Simulation summary

Cu3TaS2Te2 (Cmm2), +3% uniaxial strain along [010] by HISS+SOC -> computed band-gap energy 2.02 eV